Calculated properties

- Mn2Fe2NiIrAl2 [#115]: r²SCAN number of electrons in occupied 5d states per Ir atom 8.2, centroid of the occupied Ir 5d PDOS (E$_{F}$ = 0) -3.33 eV, number of electrons in occupied 3p states per Al atom 2.6, centroid of the occupied Al 3p PDOS (E$_{F}$ = 0) -3.73 eV
- tetragonal Rh$_{2}$NbIn [P4/mmm, tetragonal]: r²SCAN number of electrons in occupied 4d states per Rh atom 8.3, centroid of the occupied Rh 4d PDOS (E$_{F}$ = 0) -2.75 eV, number of electrons in occupied 4d states per Nb atom 4.0, centroid of the occupied Nb 4d PDOS (E$_{F}$ = 0) -2.60 eV, number of electrons in occupied 5s states per In atom 1.0, centroid of the occupied In 5s PDOS (E$_{F}$ = 0) -6.76 eV
- CeAgP4O12 [P21/c]: r2SCAN+U number of electrons in occupied 4d states per Ag atom 10, centre of gravity of the occupied Ag 4d states with respect to the top of the valence band -2.44 eV, number of electrons in occupied 5d states per Ce atom 1.0, centre of gravity of the occupied Ce 5d states with respect to the top of the valence band -6.27 eV, number of electrons in occupied 4f states per Ce atom 1.2, centre of gravity of the occupied Ce 4f states with respect to the top of the valence band -0.22 eV
- Cs2Na3TlO4 [P21/c]: r²SCAN number of electrons in occupied 2p states per O atom 5.2, centre of gravity of the occupied O 2p states with respect to the top of the valence band -0.76 eV
- SrEuZnTe3 [Cmcm]: r2SCAN+rVV10 number of electrons in occupied 5d states per Eu atom 1.5, number of electrons in occupied 4f states per Eu atom 7.0, centre of gravity of the occupied Eu 4f states with respect to the top of the valence band -0.17 eV, number of electrons in occupied 3d states per Zn atom 10, centre of gravity of the occupied Zn 3d states with respect to the top of the valence band -8.43 eV, number of electrons in occupied 5s states per Te atom 1.8
- Sr2Ca2SbAsO [I4mm]: r2SCAN+rVV10 number of electrons in occupied 4p states per As atom 5.0, centre of gravity of the occupied As 4p states with respect to the top of the valence band -1.23 eV, number of electrons in occupied 2p states per O atom 5.4, centre of gravity of the occupied O 2p states with respect to the top of the valence band -3.45 eV
- orthorhombic BaAg$_{3}$In$_{3}$ [Pmmn, orthorhombic]: r²SCAN number of electrons in occupied 5p states per In atom 2.4, centroid of the occupied In 5p PDOS (E$_{F}$ = 0) -2.54 eV
- CsHSeO4 [P21/c]: r²SCAN number of electrons in occupied 5p states per Cs atom 6.0, centre of gravity of the occupied Cs 5p states with respect to the top of the valence band -5.21 eV, number of electrons in occupied 1s states per H atom 0.4, centre of gravity of the occupied H 1s states with respect to the top of the valence band -6.92 eV, number of electrons in occupied 4p states per Se atom 1.5, centre of gravity of the occupied Se 4p states with respect to the top of the valence band -4.92 eV
- hexagonal LaRuZn [P$\bar{6}$2m, hexagonal]: r²SCAN number of electrons in occupied 3d states per Zn atom 9.9, centroid of the occupied Zn 3d PDOS (E$_{F}$ = 0) -7.07 eV
- monoclinic Na$_{3}$CeSb$_{2}$S$_{6}$ [C2/m, monoclinic]: r²SCAN number of electrons in occupied 5d states per Ce atom 1.8, number of electrons in occupied 4f states per Ce atom 1.2, centre of gravity of the occupied Ce 4f states with respect to the top of the valence band -0.29 eV, number of electrons in occupied 5s states per Sb atom 1.9, centre of gravity of the occupied Sb 5s states with respect to the top of the valence band -8.81 eV, number of electrons in occupied 5p states per Sb atom 2.2
- tetragonal LaNiCuSn$_{2}$ [P4/nmm, tetragonal]: r²SCAN number of electrons in occupied 5d states per La atom 2.3, centroid of the occupied La 5d PDOS (E$_{F}$ = 0) -2.35 eV, number of electrons in occupied 4f states per La atom 0.2, centroid of the occupied La 4f PDOS (E$_{F}$ = 0) -1.58 eV, number of electrons in occupied 3d states per Ni atom 8.9, centroid of the occupied Ni 3d PDOS (E$_{F}$ = 0) -1.87 eV
- cubic ZrNiCuGa [F$\bar{4}$3m, cubic]: r²SCAN number of electrons in occupied 4d states per Zr atom 3.3, centroid of the occupied Zr 4d PDOS (E$_{F}$ = 0) -2.64 eV, number of electrons in occupied 3d states per Ni atom 8.8, centroid of the occupied Ni 3d PDOS (E$_{F}$ = 0) -1.90 eV, number of electrons in occupied 3d states per Cu atom 9.7, centroid of the occupied Cu 3d PDOS (E$_{F}$ = 0) -3.53 eV
- monoclinic Hf$_{3}$CoGe$_{3}$ [C2/m, monoclinic]: r²SCAN number of electrons in occupied 4p states per Ge atom 3.0, centroid of the occupied Ge 4p PDOS (E$_{F}$ = 0) -3.80 eV
- Cu5FeCl12 [P-1]: r2SCAN+U+rVV10 number of electrons in occupied 3d states per Cu atom 9.3, centre of gravity of the occupied Cu 3d states with respect to the top of the valence band -3.95 eV, number of electrons in occupied 3d states per Fe atom 6.2, centre of gravity of the occupied Fe 3d states with respect to the top of the valence band -3.48 eV, number of electrons in occupied 3p states per Cl atom 5.5, centre of gravity of the occupied Cl 3p states with respect to the top of the valence band -2.82 eV
- orthorhombic LaCo$_{2}$Al$_{10}$ [Cmcm, orthorhombic]: r²SCAN number of electrons in occupied 3p states per Al atom 2.1, centroid of the occupied Al 3p PDOS (E$_{F}$ = 0) -4.31 eV
- orthorhombic SrNi$_{10}$P$_{6}$ [Pnma, orthorhombic]: r²SCAN number of electrons in occupied 3d states per Ni atom 8.9, centroid of the occupied Ni 3d PDOS (E$_{F}$ = 0) -2.55 eV, number of electrons in occupied 3p states per P atom 3.9, centroid of the occupied P 3p PDOS (E$_{F}$ = 0) -5.12 eV